Computed values

compound  space group  system  functional  remark  result
Si<sub>2</sub>H<sub>6</sub> adsorbed on Si-terminated Mo<sub>3</sub>Si(110) precovered with 17.0 O per nm²  -  in-plane cell area 1.35 nm²  rev-vdW-DF2  the surface itself rearranges; the layer rearranges into a lower form than its reference; it may split as it lands; the layer has a lower arrangement that the search missed; the search may have missed a lower arrangement of the layer; may include a further rebuilding of the surface  adsorbate net charge from Bader charge analysis 0.10 e; ΔWF on adsorption -1.05 eV; upper end of the adsorbate's harmonic vibrational spectrum 2225 cm^-1
HZO  No. 4  Sr<sub>Hf</sub> center, chemically ordered alloy, elemental reservoirs (Δμ<sub>i</sub> = 0 for all species)  HSE06  a hybrid suits this metal reservoir poorly; not checked against measurements  formation energy with the Fermi level at midgap 4.29 eV; most stable charge state with the Fermi level at midgap -2 e; formation energy (charge 0, Fermi level at VBM) 7.58 eV; formation energy (charge -2, Fermi level at VBM) 10.03 eV
oxygen-vacancy–fluorine complex near the interface of an amorphous HfO<sub>2</sub> film on amorphous SiO<sub>2</sub>  -  1.5 Å deep in a-SiO<sub>2</sub>, measured from interface 1  HSE06  one site in one model; shallow levels aren't counted  stable charge state at the a-HfO<sub>2</sub> VBM 1 e; stable charge q with the Fermi energy at the amorphous HfO<sub>2</sub> conduction-band edge -1 e
low-density amorphous InGaZnO<sub>4</sub> (5.24 g/cm³)  -  O atom (bonded to 4 In; 3.98 Å from the defect) at an O vacancy with one H 2.5 Å away (charge -1; as H on metal; the missing O was bonded to 2 In and 2 Zn; the metals nearest to the vacant site are In at 1.7 Å, Zn at 1.8 Å, In at 2.1 Å, Zn at 2.3 Å and Ga at 3.4 Å)  HSE06 on r2SCAN geometries  such values missed their lab check; a learned potential made the glass; it may ionize in a larger cell; metals trap two of the electrons, and in HSE06 such forms are almost never as stable as charge +1  oxygen-17 quadrupolar coupling C_Q -2.46 MHz
antiferrodistortive strontium titanate  -  Rh<sub>Ti</sub> center, charge 0, spin 1/2, about C1 symmetry, nucleus: Ti with 6 O at 1.87 to 2.04 Å, 3.95 Å from the atom with the most spin  DD-PBE0 on HSE06 geometries  hardly checked against measurements for such a metal; some of the distortion may be the host's own  isotropic HFCC of titanium-47 0.68 MHz; axial component of the ⁴⁷Ti hyperfine tensor, (A∥ − a<sub>iso</sub>)/2 0.01 MHz
clean Al(111) single-crystal surface  -  ordered monolayer of the alcohol C8H18O (R-OH → RO* + ½ H2, R = octyl), surface density 4.84 molecules per nm², 1 in each cell  optB88-vdW on rev-vdW-DF2 geometries  not checked against measurements; a thicker slab binds a little more weakly  grafting energy per molecule from the vapour onto the ungrafted surface (favourable when negative) -1.96 eV
alpha-quartz silica  No. 154  Sn<sub>Si</sub>–Cu<sub>i</sub>, charge +2, spin 1/2, about C1 symmetry, nucleus: O with 1 Si at 1.67 Å, 1 Cu at 1.87 Å and 1 Sn at 2.00 Å, 1.87 Å from the atom with the most spin  DD-PBE0 on HSE06 geometries  -  Fermi contact hyperfine coupling a<sub>iso</sub> of ¹⁷O -32.9 MHz; ¹⁷O dipolar hyperfine coupling T (A∥ = a<sub>iso</sub> + 2T) -8.65 MHz; nuclear quadrupole coupling constant of ¹⁷O 5.34 MHz; Voronoi spin population of the atom 0.042 electrons
a-HfO<sub>2</sub>/ML-WSe<sub>2</sub>  -  O atom (bonded to 1 H at 0.99 Å and 3 Hf at 2.23 to 2.52 Å; bonded to the added H; 6.7 Å into the amorphous HfO2 from the interface) at interstitial H (charge +1; 6.7 Å into the amorphous HfO2 from the interface) in a stack  PBEsol ΔSCF on HSE06+D3(BJ) geometries  atoms' shifts narrowly missed their lab check; one small model of the interface; includes a wider rearrangement of the stack  O 1s CLS vs. mean BE inside defect-free a-HfO<sub>2</sub> 1.38 eV; initial-state (IS) core-level shift ΔE<sub>IS</sub> of O 1s, with the mean binding energy inside the defect-free amorphous HfO<sub>2</sub> taken as zero 0.81 eV; final-state contribution to the O 1s core-level shift relative to the mean line inside defect-free amorphous HfO<sub>2</sub> 0.57 eV